When monoclinic PuHo<sub>2</sub>Cs<sub>2</sub>Se<sub>6</sub> (space group C2/m) is calculated with r2SCAN+rVV10 (remark: 4f levels left out), the formation energy with spin-orbit coupling is -1.922 eV/atom.
When monoclinic FeMn<sub>2</sub>V<sub>8</sub> (space group C2/m) is calculated with r2SCAN + spin-orbit coupling, the orbital moments (spins along [1 0 −0.16], Mn) is 0.009 μB, the orbital moments (spins along [1 0 −0.16], Fe) is 0.031 μB, the orbital moments (spins along [0.30 0 1], Mn) is 0.010 μB and the orbital moments (spins along [0.30 0 1], Fe) is 0.030 μB.
When orthorhombic PaAuRbTe<sub>3</sub> (space group Cmcm) is calculated with r2SCAN+rVV10, the field gradient Vzz (Au) is -4.96 ×10²¹ V/m² and the field gradient's asymmetry (Au) is 0.05.
We ran r2SCAN + spin-orbit coupling on MnPd3Zn2 (space group P4/mmm) and found that its orbital moments (spins along c, Mn) is 0.012 μB and its orbital moments (spins along a, Mn) is 0.013 μB.
We ran r2SCAN + spin-orbit coupling on orthorhombic discandium trisulfide (space group Fddd) and found that its undoped carriers of each sign (600 K) is 2.1e+14 per cm³.
We ran r2SCAN+rVV10 shifted to the HSE06 gap on Cs2Au2PaTe4 (space group C2/m) and found that its calculated onset above band gap is 0.29 eV and its direct absorption at 589 nm is 0.31 per μm.
We ran HSE06 on interstitial C in amorphous GeO (atomic ratio Ge:O = 33.3:66.7) (mean over sites) (remark: this method missed its lab check; a learned potential made the glass; only 3 of 6 sites gave a value) and found that its vertical level above valence band (charge -1 to 0) is 2.65 eV, its vertical level below conduction band (charge -1 to 0) is 2.51 eV, its vertical level above valence band (charge -2 to -1) is 2.90 eV and its vertical level below conduction band (charge -2 to -1) is 2.27 eV.
We ran r2SCAN on tetragonal IrCo<sub>8</sub> (space group I4/mmm) and found that its wavelength (dip in reflectance) is 410 nm.
We ran HSE06 + spin-orbit coupling on holes in hexagonal indium(II) sulfide (space group P6<sub>3</sub>/mmc) and found that its Seebeck coefficient at 600 K (doping 1e+21 per cm³) is 53 μV/K.
We ran r2SCAN with HSE06 band edges on a Mg-on-W antisite in huanzalaite (magnesium wolframate) (in the growth that favours it most) and found that its formation energy with Fermi level at valence band top (charge -4) is 17.14 eV.
When holes in tetragonal U<sub>2</sub>Na<sub>2</sub>SiO<sub>8</sub>F<sub>2</sub> (space group I4<sub>1</sub>/amd) is calculated with HSE06 + spin-orbit coupling, the highest power factor over relaxation time (with a coefficient of at least 100 microvolt per K, 300 K) is 9.4 ×10¹⁰ W/(m K² s).
When ScFe4P2 (space group P42/mnm) is calculated with r2SCAN + spin-orbit coupling, the magnetic anisotropy constant is 0.84 MJ/m³, the magnetic anisotropy energy is 0.12 meV per magnetic atom, the magnetic anisotropy field is 1.7 T, the magnetic hardness parameter is 0.81 and the bound on the energy product is 320 kJ/m³.
When monoclinic AlKP<sub>4</sub>O<sub>12</sub> (space group C2/m) (at 300 K) is calculated with r2SCAN, the median lifetime (heat carriers along the worst direction) is 1.7 ps.
We ran r2SCAN on trigonal La<sub>2</sub>SrC (space group P-3m1) and found that its nearest neighbours (La–C) is 2.65 Å and its nearest neighbours (Sr–Sr) is 3.88 Å.
When a Ga interstitial in monoclinic gallium orthovanadate (space group C2/m) is calculated with r2SCAN with HSE06 band edges, the transition level below conduction band (+2/+1) is 0.50 eV.
We ran r2SCAN with HSE06 band edges on a N-on-O antisite in orthorhombic Sr<sub>2</sub>PO<sub>3</sub>N (space group Pnma) (site 8d at 0.23 0.53 0.33, in the growth that favours it most) and found that its formation energy with Fermi level in mid gap is 0.32 eV.
When a film of rhombohedral Ba<sub>2</sub>BiSbO<sub>6</sub>(10-14) on cubic HfPdSn(110) is calculated with r2SCAN+rVV10 with HSE06 band edges (remark: this method missed its lab check), the conduction offset (film less substrate) is -0.05 eV.
When the 193Ir Mössbauer spectrum of tetragonal Ga<sub>2</sub>PtIrLa (space group P4/nmm) is calculated with r2SCAN, the quadrupole splitting (Ir) is 3.62 mm/s, the field gradient Vzz (Ir) is 23.5 ×10²¹ V/m² and the field gradient's asymmetry (Ir) is 0.00.
When orthorhombic Pu<sub>3</sub>CsF<sub>9</sub> (space group Amm2) is calculated with r2SCAN shifted to the HSE06 gap, the refractive index at 589 nm is 0.97 and the direct absorption at 589 nm is 13 per μm.
We ran r2SCAN on orthorhombic AlGa<sub>2</sub>CuIr<sub>2</sub>Ti<sub>3</sub> (space group Amm2) and found that its field gradient Vzz (Ir) is 18.0 ×10²¹ V/m², its field gradient's asymmetry (Ir) is 0.35, its quadrupole coupling size (Ir) is 355 MHz and its highest NQR line (Ir) is 181 MHz.
When the 197Au Mössbauer spectrum of hexagonal GaAuY (space group P6<sub>3</sub>/mmc) is calculated with r2SCAN, the quadrupole splitting (Au) is 3.54 mm/s, the field gradient Vzz (Au) is 33.4 ×10²¹ V/m² and the field gradient's asymmetry (Au) is 0.00.
We ran r2SCAN on MgHfCo2 (space group Fm-3m) and found that its mean spins with what they induce (Co) is 0.67 μB.
When orthorhombic Ni<sub>3</sub>CoAs<sub>2</sub> (space group Ibam) is calculated with r2SCAN + spin-orbit coupling, the orbital moments (spins along a, Co) is 0.015 μB and the orbital moments (spins along b, Co) is 0.014 μB.
We ran r2SCAN on Ca2Cu (space group C2/m) and found that its plasma frequency is 2.97 eV, its rms Fermi velocity is 3.93 ×10⁵ m/s, its resistivity times mean free path is 23.7 ×10⁻¹⁶ Ω m², its lowest plasma frequency is 2.56 eV, its highest plasma frequency is 3.27 eV and its resistivity times mean free path along best axis is 20.7 ×10⁻¹⁶ Ω m².
We ran r2SCAN with HSE06 band edges on In on Ba's site in Ba2InNbO6 (space group Fm-3m) (in the growth that favours it most) and found that its formation energy with Fermi level at valence band top (charge +1) is -0.52 eV.
When the 193Ir Mössbauer spectrum of orthorhombic IrMo<sub>5</sub>Ta<sub>6</sub> (space group Immm) is calculated with r2SCAN, the quadrupole splitting (Ir) is 0.41 mm/s, the field gradient Vzz (Ir) is 2.68 ×10²¹ V/m² and the field gradient's asymmetry (Ir) is 0.03.
When tetragonal U<sub>2</sub>BiO<sub>2</sub> (space group I4/mmm) is calculated with r2SCAN, the states at the Fermi level is 0.68 per eV per atom.
We ran r2SCAN on the 193Ir Mössbauer spectrum of Nb12Rh3Ir (space group Pmmm) and found that its quadrupole splitting (Ir) is 0.03 mm/s.
When S on N's site in Tb3ONSe2 (space group C2/m) (in the growth that favours it most) is calculated with r2SCAN with HSE06 band edges (remark: further charges may be stable), the formation energy with Fermi level in mid gap is -0.04 eV.
When an O-site vacancy neighboring substitutional Ge on the Ga site in monoclinic gallium sesquioxide is calculated with r2SCAN (remark: Ge_Ga–v_O(+3) is lower with its parts further apart), the binding energy (positive if they attract) (Ge_Ga(+1) + v_O(+2) → Ge_Ga–v_O(+3)) is -0.80 eV.
When the 197Au Mössbauer spectrum of orthorhombic AuMg<sub>4</sub>Ca (space group Pmma) is calculated with r2SCAN, the quadrupole splitting (Au) is -0.56 mm/s, the field gradient Vzz (Au) is -5.01 ×10²¹ V/m² and the field gradient's asymmetry (Au) is 0.60.
We ran r2SCAN + spin-orbit coupling on Ti3CoNi2 (space group P4/mmm) and found that its orbital moments (spins along c, Ni) is 0.009 μB.